First-principles data

[DFT (r2SCAN)] rhombohedral LiNbO3 (R3c, no. 161), Ru atom occupying a Li lattice site (remark: the spin is unsure): unpaired electrons (charge +1) = 0.0, unpaired electrons (charge -1) = 0.0, local moment on the Ru atom (charge +6, in its PAW sphere) = 0.70 μB, local moment on the Ru atom (charge +5, in its PAW sphere) = 1.37 μB, local moment on the Ru atom (charge +4, in its PAW sphere) = 2.07 μB, local moment on the Ru atom (charge +3, in its PAW sphere) = 1.57 μB
[r²SCAN + SOC + Boltzmann transport with a constant mean free path] Cs3Cu8Se6 (C2/m, no. 12), r²SCAN geometry, b < c < a setting (remark: the same calculation in r2SCAN missed its lab check; the mean Hall coefficient's sign depends on the scattering that is assumed; so anisotropic that a polycrystal's value can lie far from the mean; numerically unsure, as it hardly conducts in one direction): ordinary weak-field Hall coefficient at 295 K (negative if electron-like) (averaged over directions) = 7.81 ×10⁻¹⁰ m³/C
[HISS] zinc blende SiGe (F-43m, no. 216), vacancy–B complex (v_Si–B_Ge), ordered alloy, total magnetic moment 1 μB for q = 0 and 2 μB for q = -1 (remark: the spin is unsure; this method missed its lab check): transition level above valence band (0/-1) = 0.57 eV, transition level below conduction band (0/-1) = 0.78 eV
[r²SCAN with HSE06 band edges] Ta3N5 (Cmcm), W on Ta's site, on the 8f site with 6 N neighbours at a mean 2.09 Å (remark: such peaks were too low in GaN): emission peak if radiative (hole capture at charge 0) = 1.81 eV
[ωB97M-V//ωB97X-D3(BJ)] gas-phase dissociation RuMeF2 → RuMeF + F (remark: not checked against measurements): bond dissociation energy at 0 K = 4.68 eV
[transition-state theory on r²SCAN+rVV10] amorphous Al2O3 with 7.2 OH per nm², reaction C2H5O* + H2O → EtOH + OH* at a full inhibitor layer of ethanol (bound by EtOH + OH* → C2H5O* + H2O; 5.4 per nm²), 1.11 nm² cell, gas at 10 Pa (remark: this method missed its lab check on layers' densities and losses; one patch of a glass that a learned potential made; the reference surface relaxed to a lower form; the slab has a lower form): Arrhenius activation energy of the reaction from the adsorbed state (250 °C) = 0.73 eV, log10 of the prefactor of the reaction from the adsorbed state in s⁻¹ (250 °C) = 12.4, log10 of the rate constant of the reaction from the adsorbed state in s⁻¹ (250 °C) = 5.3, log10 of the reverse rate constant in s⁻¹ (250 °C) = 12.4, log10 of the reaction probability per collision (250 °C) = -3.5
[DFT (r2SCAN)] F in an interstitial site at the Al3Sc(111)–Ti(0001) coincidence boundary, one impurity atom per 0.87 nm², near-coincidence match of 1:4 surface cells, in-plane rotation 0°, misfit accommodated by straining the titanium -1.6% and -1.6% (remark: this method missed its lab check; an idealized interface, with no sites tried inside the Ti; the conductor would break within itself first): Rice-Wang change in the work of separation per solute atom (negative if embrittling) (solute on the Al3Sc fracture surface) = -1.09 eV, change in the work of separation per area (solute on the Al3Sc fracture surface) = -0.20 J/m²
[DFT (r2SCAN)] WC (P-6m2), WC-type structure, in tension along [2-1-10], other stresses relaxed: volume change (at 30% tensile strain) = 11.6 %
[LAK ΔSCF on r²SCAN geometries] amorphous indium gallium zinc oxide with an atomic ratio of In:Ga:Zn = 1:3:6, O atom (neighbours Zn at 1.92 Å (which has 3 O), Ga at 1.95 Å (3 O), Zn at 2.03 Å (4 O), In at 2.33 Å (6 O); 2.22 Å from the defect) at an O vacancy holding one H (charge -1; as H on metal; the missing O was bonded to 2 In, 1 Ga and 1 Zn; nearest metals In at 2.0 Å, Zn at 2.0 Å, Ga at 2.5 Å, In at 2.6 Å and Zn at 3.1 Å) (remark: not checked against measurements; a learned potential made the glass; the structure isn't a minimum in HSE06; metals trap two of the electrons, and in HSE06 such forms are almost never as stable as charge +1; includes a lasting rearrangement of the glass; without the cell's charged background, about 0.2 eV higher per unit of positive charge): core-level O 1s binding-energy shift (relative to its element's mean in the defect-free film) = -0.37 eV
[r²SCAN ΔSCF on HSE06 geometries] orthorhombic Hf0.5Zr0.5O2(100) on amorphous SiO2, Zr atom (bonded to 6 O at 2.05 to 2.46 Å; 2.1 Å from the defect's centre; 3.6 Å into the orthorhombic Hf0.5Zr0.5O2 from the interface) at an O vacancy (charge -2; 1.8 Å into the orthorhombic Hf0.5Zr0.5O2 from the interface) in a stack (remark: atoms' shifts narrowly missed their lab check; one small model of the interface; the alloy is an ordered stand-in): core-level Zr 3d binding-energy shift (relative to the mean line inside the orthorhombic Hf0.5Zr0.5O2 without the defect) = -2.47 eV
[transition-state theory on HSE06-D3(BJ)//r²SCAN+rVV10] amorphous Si3N4 surface with 4.3 NH2 nm⁻² and 4.3 NH nm⁻², reaction N-H* + HfCl4 → N-HfCl3* + HCl at a full inhibitor layer of benzotriazole (bound by benzotriazole + NH2* → C6H4N3* + NH3; 3.4 per nm²), less one molecule per cell,, surface cell area 1.16 nm², p = 10 Pa (remark: not checked against measurements; from a constrained structure, not a true saddle; its edge-sharing tetrahedra may be unusually reactive; one patch of a glass that a learned potential made; the slab has a lower form; with estimated vibrations): log10 of the rate constant of the reaction from the adsorbed state in s⁻¹ (250 °C) = 1.1
[PBE0-D3(BJ)//ωB97X-D3(BJ)] AlH(NH3)(g) dissociating to AlH(g) and NH3(g) (remark: not checked against measurements): bond dissociation energy at 0 K = 0.58 eV
[PBE0-D3(BJ)//ωB97X-D3(BJ)] dissociative attachment of a free electron to TiOI (gas phase, products TiO⁻ and I) (remark: not checked against measurements): thermochemical threshold energy at 0 K = 2.20 eV
[LAK on r²SCAN geometries] Te-doped 3C-SiC (F-43m, 7.6×10²⁰ cm⁻³, 1.56% of Si sites substituted), periodically repeated neutral dopants, lattice constants fixed at the undoped r2SCAN values, no SOC (remark: not checked against measurements): Fermi level above the conduction band edge (undoped host with as many electrons in jellium) = 0.631 eV
[HSE06 on r²SCAN geometries] low-density a-InGaZnO4 (ρ = 4.75 g/cm³), O atom (bonded to 1 In, 1 Ga and 1 Zn at 1.82 to 2.07 Å) (the higher in coupling of 2 such), non-defective cell, melt-quench realization 6 (remark: such values missed their lab check; a learned potential made the glass): quadrupole coupling C_Q of ¹⁷O = 5.66 MHz
[BEEF-vdW on rescaled rev-vdW-DF2 geometries] outward migration of oxygen at the Si-terminated (112) face of tetragonal WSi2, 1.2 oxygen atoms per square nanometer, reaching the best surface site from the best buried site no deeper than 2.15 Å (remark: not checked against measurements; a host atom moved far off its site): overall barrier (without zero-point energy) = 0.01 eV